DFT results

An O atom (neighbours Zn at 2.05 Å (which has 4 O), In at 2.12 Å (5 O), In at 2.12 Å (6 O), Zn at 2.16 Å (5 O); 2.39 Å from the defect) at an O vacancy holding two H (charge +1; as two H on metals; the missing O was bonded to 2 In and 2 Zn; nearest metals Zn at 1.9 Å, In at 2.1 Å, In at 2.3 Å, Zn at 3.0 Å and Zn at 3.4 Å) in amorphous InZnO_x (In/Zn = 1/2) was studied in r2SCAN meta-GGA (remark: a learned potential made the glass; this form is never the stable one in HSE06), where its s-projected atomic spin population (PAW sphere) equals 0.004 electrons and its atomic p spin population (PAW sphere) equals 0.086 electrons.
A Ga atom (neighbours O at 1.91, 1.92, 2.04 and 2.08 Å; nearest metal In at 2.99 Å; 2.21 Å from the defect) with the most spin in its sphere at an O vacancy (charge +1; the missing O was bonded to 1 In and 2 Ga; nearest metals Ga at 2.2 Å, In at 2.3 Å, Ga at 2.9 Å, In at 2.9 Å and Zn at 3.6 Å) in amorphous InGaZnO4 was studied in LAK on r2SCAN geometries (remark: a learned potential made the glass; this form is never the stable one in HSE06), where its s-projected atomic spin population (PAW sphere) equals 0.063 electrons, its atomic p spin population (PAW sphere) equals 0.064 electrons and its d component of the site-projected spin magnetisation (PAW sphere) equals 0.012 electrons.
A Ga atom (neighbours O at 1.83, 1.84 and 1.92 Å; nearest metal Ga at 3.22 Å; 1.9 Å from the defect) with the most spin in its sphere at an O vacancy (charge +1; the missing O was bonded to 3 Ga; nearest metals Ga at 1.9 Å, Ga at 2.2 Å, Ga at 2.2 Å, Ga at 3.3 Å and In at 3.3 Å) in amorphous InGaO_x (In/Ga = 1/1) was studied in HSE06 on r2SCAN geometries (remark: a learned potential made the glass; it may ionize in a larger cell; this form is never the stable one in HSE06), where its s-projected atomic spin population (PAW sphere) equals 0.099 electrons, its atomic p spin population (PAW sphere) equals 0.086 electrons and its d component of the site-projected spin magnetisation (PAW sphere) equals 0.010 electrons.
An In atom (neighbours O at 2.08, 2.10, 2.18 and 2.35 Å; H at 1.78 Å; nearest metal Zn at 3.07 Å; 1.78 Å from the defect) at an O vacancy holding one H (charge 0; as H on metal; the missing O was bonded to 2 In and 2 Zn; nearest metals In at 2.0 Å, Zn at 2.0 Å, In at 2.2 Å, Zn at 2.7 Å and Ga at 3.6 Å) in amorphous indium gallium zinc oxide with an atomic ratio of In:Ga:Zn = 5:1:6 was studied in r2SCAN meta-GGA (remark: a learned potential made the glass; this form is never the stable one in HSE06), where its s-projected atomic spin population (PAW sphere) equals -0.004 electrons, its atomic p spin population (PAW sphere) equals 0.005 electrons and its d component of the site-projected spin magnetisation (PAW sphere) equals 0.008 electrons.
An O atom (neighbours Ga at 1.80 Å (which has 3 O), Zn at 1.95 Å (5 O), Zn at 1.99 Å (4 O); 2.61 Å from the defect) at an O vacancy holding one H (charge 0; as H on metal; the missing O was bonded to 1 In and 3 Ga; nearest metals Ga at 1.7 Å, In at 2.2 Å, Ga at 2.3 Å, Ga at 2.4 Å and Ga at 3.0 Å) in amorphous indium gallium zinc oxide with an atomic ratio of In:Ga:Zn = 1:3:2 was studied in r2SCAN meta-GGA (remark: a learned potential made the glass; this form is never the stable one in HSE06), where its s-projected atomic spin population (PAW sphere) equals 0.001 electrons and its atomic p spin population (PAW sphere) equals 0.042 electrons.
An In atom (neighbours O at 2.13, 2.15, 2.17, 2.23, 2.32 and 2.36 Å; nearest metal Zn at 3.15 Å; 5.19 Å from the defect) at an O vacancy holding one H (charge 0; as H on metal; the missing O was bonded to 1 In and 2 Zn; nearest metals In at 1.7 Å, Zn at 2.2 Å, Zn at 2.5 Å, Zn at 2.6 Å and Zn at 3.1 Å) in amorphous InZnO_x (In/Zn = 1/5) was studied in LAK on r2SCAN geometries (remark: a learned potential made the glass; this form is never the stable one in HSE06), where its s-projected atomic spin population (PAW sphere) equals -0.001 electrons, its atomic p spin population (PAW sphere) equals 0.000 electrons and its d component of the site-projected spin magnetisation (PAW sphere) equals 0.001 electrons.
An In atom (neighbours O at 2.12, 2.13, 2.19, 2.22 and 2.26 Å; nearest metal Ga at 2.98 Å; 2.14 Å from the defect) at an O vacancy (charge +1; the missing O was bonded to 3 In; nearest metals In at 2.1 Å, In at 2.1 Å, In at 2.1 Å, Ga at 3.5 Å and In at 3.8 Å) in amorphous indium gallium zinc oxide with an atomic ratio of In:Ga:Zn = 3:1:1 was studied in HSE06 on r2SCAN geometries (remark: a learned potential made the glass; this form is never the stable one in HSE06), where its s-projected atomic spin population (PAW sphere) equals 0.028 electrons, its atomic p spin population (PAW sphere) equals 0.023 electrons and its d component of the site-projected spin magnetisation (PAW sphere) equals 0.006 electrons.
Within r2SCAN meta-GGA, an O atom (neighbours Zn at 1.98 Å (which has 4 O), Zn at 2.01 Å (5 O), In at 2.13 Å (5 O), In at 2.24 Å (5 O); 2.95 Å from the defect) at an O vacancy (charge +1; the missing O was bonded to 4 In; nearest metals In at 2.2 Å, In at 2.3 Å, In at 2.4 Å, In at 2.5 Å and In at 3.2 Å) in amorphous In-Ga-Zn oxide (In:Ga:Zn = 4:2:3) (remark: a learned potential made the glass; it may ionize in a larger cell; this form is never the stable one in HSE06) is found to have a s-projected atomic spin population (PAW sphere) of 0.005 electrons and an atomic p spin population (PAW sphere) of 0.033 electrons.
An O atom (neighbours Ga at 1.88 Å (which has 5 O), Ga at 1.91 Å (6 O), Ga at 1.94 Å (4 O); 2.69 Å from the defect) at an O vacancy (charge +1; the missing O was bonded to 3 Ga; nearest metals Ga at 1.7 Å, Ga at 1.7 Å, Ga at 2.5 Å, Ga at 3.1 Å and Ga at 3.1 Å) in Ga2O3 with an amorphous structure was studied in HSE06 on r2SCAN geometries (remark: a learned potential made the glass; this form is never the stable one in HSE06), where its s-projected atomic spin population (PAW sphere) equals 0.013 electrons and its atomic p spin population (PAW sphere) equals 0.091 electrons.
Within r2SCAN meta-GGA, an O atom (neighbours Ga at 1.85 Å (which has 4 O), Ga at 1.85 Å (3 O), Zn at 1.96 Å (4 O); 3.36 Å from the defect) at an O vacancy (charge +1; the missing O was bonded to 3 Ga; nearest metals Ga at 1.8 Å, Ga at 2.0 Å, Ga at 2.1 Å, Zn at 3.3 Å and Zn at 3.6 Å) in amorphous Ga-Zn oxide (Ga:Zn = 1:1) (remark: a learned potential made the glass; this form is never the stable one in HSE06) is found to have a s-projected atomic spin population (PAW sphere) of 0.008 electrons and an atomic p spin population (PAW sphere) of 0.065 electrons.
Within LAK on r2SCAN geometries, an O atom (neighbours Zn at 1.89 Å (which has 3 O), Zn at 1.99 Å (3 O), Zn at 1.99 Å (4 O), Zn at 2.05 Å (4 O); 2.97 Å from the defect) at an O vacancy (charge +1; the missing O was bonded to 5 Zn; nearest metals Zn at 2.2 Å, Zn at 2.2 Å, Zn at 2.3 Å, Zn at 2.4 Å and Zn at 2.7 Å) in amorphous GaZnO_x (Ga/Zn = 1/5) (remark: a learned potential made the glass; it may ionize in a larger cell; this form is never the stable one in HSE06) is found to have a s-projected atomic spin population (PAW sphere) of 0.008 electrons and an atomic p spin population (PAW sphere) of 0.048 electrons.
An In atom (neighbours O at 2.16, 2.16, 2.16, 2.18, 2.25 and 2.38 Å; nearest metal Zn at 3.08 Å; 6.13 Å from the defect) at an O vacancy (charge +1; the missing O was bonded to 1 In, 1 Ga and 1 Zn; nearest metals Ga at 1.9 Å, Zn at 2.0 Å, In at 2.6 Å, In at 3.1 Å and Ga at 3.4 Å) in amorphous In-Ga-Zn oxide (In:Ga:Zn = 1:2:1) was studied in LAK on r2SCAN geometries (remark: a learned potential made the glass; this form is never the stable one in HSE06), where its s-projected atomic spin population (PAW sphere) equals 0.002 electrons, its atomic p spin population (PAW sphere) equals 0.002 electrons and its d component of the site-projected spin magnetisation (PAW sphere) equals 0.001 electrons.
Within HSE06 on r2SCAN geometries, an O atom (neighbours Ga at 1.87 Å (which has 3 O), Zn at 2.02 Å (4 O), Zn at 2.03 Å (4 O), In at 2.16 Å (5 O); 2.84 Å from the defect) at an O vacancy holding one H (charge 0; as H on metal; the missing O was bonded to 1 Ga and 2 Zn; nearest metals Ga at 1.8 Å, Zn at 1.9 Å, Zn at 2.1 Å, Zn at 3.2 Å and Zn at 3.2 Å) in amorphous indium gallium zinc oxide with an atomic ratio of In:Ga:Zn = 1:1:4 (remark: a learned potential made the glass; this form is never the stable one in HSE06) is found to have a s-projected atomic spin population (PAW sphere) of 0.005 electrons and an atomic p spin population (PAW sphere) of 0.039 electrons.
Within LAK on r2SCAN geometries, an In atom (neighbours O at 2.08, 2.09, 2.18, 2.20 and 2.31 Å; H at 2.02 Å; nearest metal Zn at 3.00 Å; 2.02 Å from the defect) at interstitial H (charge 0; as H on metal; nearest metals Zn at 1.7 Å, In at 2.0 Å, Zn at 2.8 Å, Zn at 2.9 Å and Zn at 3.0 Å) in amorphous In-Ga-Zn oxide (In:Ga:Zn = 2:1:3) (remark: a learned potential made the glass; the structure isn't a minimum in HSE06; this form is never the stable one in HSE06) is found to have a s-projected atomic spin population (PAW sphere) of -0.003 electrons, an atomic p spin population (PAW sphere) of 0.006 electrons and a d component of the site-projected spin magnetisation (PAW sphere) of 0.019 electrons.
Within r2SCAN meta-GGA, an In atom (neighbours O at 2.10, 2.16, 2.20 and 2.32 Å; nearest metal Ga at 3.02 Å; 2.14 Å from the defect) with the most spin in its sphere at an O vacancy (charge +1; the missing O was bonded to 1 In, 1 Ga and 1 Zn; nearest metals Ga at 1.7 Å, Zn at 2.0 Å, In at 2.1 Å, In at 3.2 Å and Zn at 3.5 Å) in amorphous indium gallium zinc oxide with an atomic ratio of In:Ga:Zn = 2:3:1 (remark: a learned potential made the glass; this form is never the stable one in HSE06) is found to have a s-projected atomic spin population (PAW sphere) of 0.172 electrons, an atomic p spin population (PAW sphere) of 0.099 electrons and a d component of the site-projected spin magnetisation (PAW sphere) of 0.001 electrons.
An In atom (neighbours O at 2.15, 2.16, 2.18, 2.20, 2.22 and 2.27 Å; nearest metal In at 3.04 Å; 5.94 Å from the defect) at an O vacancy holding one H (charge 0; as H on metal; the missing O was bonded to 3 In and 1 Zn; nearest metals Zn at 2.1 Å, In at 2.1 Å, In at 2.2 Å, In at 2.4 Å and In at 3.4 Å) in amorphous InZnO_x (In/Zn = 5/1) was studied in LAK on r2SCAN geometries (remark: a learned potential made the glass; it may ionize in a larger cell; this form is never the stable one in HSE06), where its s-projected atomic spin population (PAW sphere) equals 0.001 electrons, its atomic p spin population (PAW sphere) equals 0.000 electrons and its d component of the site-projected spin magnetisation (PAW sphere) equals 0.000 electrons.
A Ga atom (neighbours O at 1.82, 1.83 and 1.88 Å; nearest metal Ga at 2.98 Å; 2.65 Å from the defect) with the most spin in its sphere at an O vacancy holding one H (charge 0; as H on metal; the missing O was bonded to 3 In and 1 Ga; nearest metals In at 2.1 Å, In at 2.4 Å, Ga at 2.6 Å, In at 3.0 Å and In at 3.0 Å) in amorphous In-Ga-Zn oxide (In:Ga:Zn = 4:1:1) was studied in HSE06 on r2SCAN geometries (remark: a learned potential made the glass; this form is never the stable one in HSE06), where its s-projected atomic spin population (PAW sphere) equals 0.096 electrons, its atomic p spin population (PAW sphere) equals 0.118 electrons and its d component of the site-projected spin magnetisation (PAW sphere) equals 0.009 electrons.
An In atom (neighbours O at 2.10, 2.11, 2.12 and 2.19 Å; nearest metal In at 2.94 Å; 2.21 Å from the defect) at an O vacancy holding one H (charge 0; as H on metal; the missing O was bonded to 3 In and 1 Ga; nearest metals In at 2.0 Å, Ga at 2.1 Å, In at 2.2 Å, In at 2.3 Å and Zn at 3.2 Å) in amorphous indium gallium zinc oxide with an atomic ratio of In:Ga:Zn = 3:1:2 was studied in LAK on r2SCAN geometries (remark: a learned potential made the glass; it may ionize in a larger cell; this form is never the stable one in HSE06), where its s-projected atomic spin population (PAW sphere) equals 0.068 electrons, its atomic p spin population (PAW sphere) equals 0.062 electrons and its d component of the site-projected spin magnetisation (PAW sphere) equals 0.011 electrons.
Within LAK on r2SCAN geometries, an O atom (neighbours Ga at 1.83 Å (which has 4 O), Zn at 1.91 Å (4 O), Ga at 1.91 Å (4 O); 2.11 Å from the defect) at an O vacancy (charge +1; the missing O was bonded to 2 Ga and 1 Zn; nearest metals Ga at 1.6 Å, Ga at 1.7 Å, Zn at 2.2 Å, Ga at 2.9 Å and Ga at 3.2 Å) in amorphous GaZnO_x (Ga/Zn = 5/1) (remark: a learned potential made the glass; this form is never the stable one in HSE06) is found to have a s-projected atomic spin population (PAW sphere) of 0.010 electrons and an atomic p spin population (PAW sphere) of 0.044 electrons.
Within HSE06 on r2SCAN geometries, an H atom (neighbours Ga at 1.66 Å (which has 4 O), Zn at 1.78 Å (3 O); nearest O at 2.56 and 2.65 Å) at an O vacancy holding one H (charge 0; as H on metal; the missing O was bonded to 2 Ga and 1 Zn; nearest metals Zn at 1.9 Å, Ga at 2.0 Å, Ga at 2.0 Å, Zn at 2.5 Å and Ga at 3.3 Å) in amorphous GaZnO_x (Ga/Zn = 1/2) (remark: a learned potential made the glass; it may ionize in a larger cell; this form is never the stable one in HSE06) is found to have a s-projected atomic spin population (PAW sphere) of 0.011 electrons.
Within LAK on r2SCAN geometries, an O atom (neighbours Ga at 1.82 Å (which has 3 O), In at 2.14 Å (6 O), In at 2.17 Å (6 O); 2.98 Å from the defect) at an O vacancy (charge +1; the missing O was bonded to 1 In and 2 Ga; nearest metals Ga at 1.8 Å, Ga at 2.1 Å, In at 2.6 Å, Ga at 3.3 Å and Zn at 3.6 Å) in amorphous indium gallium zinc oxide with an atomic ratio of In:Ga:Zn = 3:2:1 (remark: a learned potential made the glass; it may ionize in a larger cell; this form is never the stable one in HSE06) is found to have a s-projected atomic spin population (PAW sphere) of 0.005 electrons and an atomic p spin population (PAW sphere) of 0.041 electrons.
Within LAK on r2SCAN geometries, an In atom (neighbours O at 2.05, 2.05, 2.16, 2.19, 2.20 and 2.56 Å; nearest metal Ga at 3.02 Å; 4.53 Å from the defect) at an O vacancy (charge +1; the missing O was bonded to 2 Ga; nearest metals Ga at 1.9 Å, Ga at 2.4 Å, Zn at 2.7 Å, Ga at 2.9 Å and Zn at 3.0 Å) in amorphous indium gallium zinc oxide with an atomic ratio of In:Ga:Zn = 1:4:1 (remark: a learned potential made the glass; this form is never the stable one in HSE06) is found to have a s-projected atomic spin population (PAW sphere) of 0.003 electrons, an atomic p spin population (PAW sphere) of 0.000 electrons and a d component of the site-projected spin magnetisation (PAW sphere) of 0.001 electrons.
Within r2SCAN meta-GGA, an H atom (neighbours Zn at 1.68 Å (which has 4 O), Ga at 1.99 Å (4 O); nearest O at 2.15 and 2.41 Å) with the most spin in its sphere at interstitial H (charge 0; as H on metal; nearest metals Zn at 1.7 Å, Ga at 2.0 Å, In at 2.9 Å, In at 3.0 Å and Ga at 3.2 Å) in amorphous indium gallium zinc oxide with an atomic ratio of In:Ga:Zn = 2:1:2 (remark: a learned potential made the glass; the structure isn't a minimum in HSE06; this form is never the stable one in HSE06) is found to have a s-projected atomic spin population (PAW sphere) of 0.198 electrons.
Within HSE06 on r2SCAN geometries, an In atom (neighbours O at 2.10, 2.12, 2.13 and 2.14 Å; nearest metal Zn at 3.22 Å; 2.0 Å from the defect) with the most spin in its sphere at an O vacancy (charge +1; the missing O was bonded to 2 In and 2 Zn; nearest metals Zn at 1.9 Å, In at 2.0 Å, In at 2.1 Å, Zn at 2.3 Å and Zn at 3.1 Å) in amorphous InZnO_x (In/Zn = 1/1) (remark: a learned potential made the glass; it may ionize in a larger cell; this form is never the stable one in HSE06) is found to have a s-projected atomic spin population (PAW sphere) of 0.045 electrons, an atomic p spin population (PAW sphere) of 0.034 electrons and a d component of the site-projected spin magnetisation (PAW sphere) of 0.011 electrons.